Task: estimate the r²SCAN result for Ti₅VN₈ (F-43m, #216).
Answer: shear modulus G 111 GPa and Young's modulus E 290 GPa

Task: estimate the r²SCAN result for VRh₂Ir (P4/mmm, #123).
Answer: shear modulus G 191 GPa and Young's modulus E 473 GPa